{"formula": "AuCsI2Cl", "sg": "I4/mmm", "xc": "r2SCAN+rVV10 shifted to the HSE06 gap", "refractive index n (λ = 589 nm)": 1.33}
{"formula": "rubidium silver manganese chloride RbAgMnCl5", "sg": "C2/c", "xc": "r2SCAN+U+rVV10 shifted to the HSE06 gap", "refractive index n (λ = 589 nm)": 1.23}
{"formula": "Cd2AgTeO6", "sg": "P1", "xc": "r2SCAN shifted to the HSE06 gap", "refractive index n (λ = 589 nm)": 1.86}
{"formula": "silver mercury chloride AgHgCl", "sg": "Pmn21", "xc": "r2SCAN+rVV10 shifted to the HSE06 gap", "refractive index n (λ = 589 nm)": 1.86}
{"formula": "CrON", "sg": "C2/m", "xc": "r2SCAN shifted to the HSE06 gap", "refractive index at 589 nm for light polarized at 34° to b": 4.01, "n(589 nm) at 41° from c": 4.27, "real part of the refractive index at 589 nm with the electric field 21° off the a axis": 5.06}
{"formula": "chromium rhodium tungsten oxide Cr2RhWO8", "sg": "Cmmm", "xc": "r2SCAN+U shifted to the HSE06 gap", "refractive index n (λ = 589 nm)": 2.34}
{"formula": "calcium actinium chromium oxide CaAcCr2O8", "sg": "I-4m2", "xc": "r2SCAN+U shifted to the HSE06 gap", "refractive index n (λ = 589 nm)": 0.69, "linear absorption coefficient (direct transitions, 589 nm) [per μm]": 10}
{"formula": "rubidium sodium copper fluoride Rb3NaCu2F9", "sg": "P-3m1", "xc": "r2SCAN shifted to the HSE06 gap", "refractive index n (λ = 589 nm)": 1.31}
{"formula": "K2ClF6", "sg": "C2/m", "xc": "r2SCAN shifted to the HSE06 gap", "refractive index n (λ = 589 nm)": 3.60}
{"formula": "IrSI", "sg": "Pmmn", "xc": "r2SCAN+rVV10 shifted to the HSE06 gap", "refractive index n (λ = 589 nm)": 3.35}
{"formula": "Ca6N3Se", "sg": "P21/m", "xc": "r2SCAN shifted to the HSE06 gap", "real part of the refractive index at 589 nm with the electric field 25° off the a axis": 2.16, "n(589 nm) at 38° from c": 2.60, "refractive index for 589 nm light polarised parallel to the b-axis": 2.65}
{"formula": "magnesium scandium chloride Mg2ScCl6", "sg": "P-1", "xc": "r2SCAN+rVV10 shifted to the HSE06 gap", "refractive index n (λ = 589 nm)": 1.20}
{"formula": "FrAt2", "sg": "C2/m", "xc": "r2SCAN+rVV10 shifted to the HSE06 gap", "refractive index n (λ = 589 nm)": 1.68}
{"formula": "C30H40N2O2S4", "sg": "P-1", "xc": "r2SCAN+rVV10 shifted to the HSE06 gap", "refractive index n (λ = 589 nm)": 1.22}
{"formula": "rubidium rhodium fluoride Rb6RhF12", "sg": "P-1", "xc": "r2SCAN shifted to the HSE06 gap", "n(589 nm) at 41° from c": 1.51, "refractive index at 589 nm for light polarized at 38° to b": 1.61, "real part of the refractive index at 589 nm with the electric field 36° off the a axis": 1.65}
{"formula": "C10H16Cl5Cu3N4Se2", "sg": "C2/c", "xc": "r2SCAN+rVV10 shifted to the HSE06 gap", "refractive index n (λ = 589 nm)": 1.70}
{"formula": "lithium chromium vanadium oxide Li3CrV4O8", "sg": "C2/m", "xc": "r2SCAN+U shifted to the HSE06 gap", "refractive index n (λ = 589 nm)": 1.43}
{"formula": "barium cadmium rhenium oxide Ba3CdRe2O9", "sg": "P-3m1", "xc": "r2SCAN shifted to the HSE06 gap", "refractive index n (λ = 589 nm)": 2.20}
{"formula": "Cs8Au3Br4", "sg": "C2/m", "xc": "r2SCAN+rVV10 shifted to the HSE06 gap", "n(589 nm) at 26° from c": 1.74, "real part of the refractive index at 589 nm with the electric field 18° off the a axis": 1.89}
{"formula": "LiSeBr4", "sg": "P-1", "xc": "r2SCAN+rVV10 shifted to the HSE06 gap", "refractive index n (λ = 589 nm)": 2.12}
{"formula": "PdCs2At2Cl4", "sg": "I4/mmm", "xc": "r2SCAN+rVV10 shifted to the HSE06 gap", "refractive index n (λ = 589 nm)": 2.73}
{"formula": "Na3CeI6", "sg": "C2", "xc": "r2SCAN+U shifted to the HSE06 gap", "refractive index at 589 nm normal to the ab plane": 1.79, "n (E ∥ a, λ = 589 nm)": 1.80, "refractive index for 589 nm light polarised parallel to the b-axis": 1.80}
{"formula": "Sc4O4Se3", "sg": "Amm2", "xc": "r2SCAN shifted to the HSE06 gap", "refractive index n (λ = 589 nm)": 4.35}
{"formula": "sodium manganese neptunium nitride Na4MnNp3N8", "sg": "P-1", "xc": "r2SCAN shifted to the HSE06 gap", "refractive index n (λ = 589 nm)": 2.27}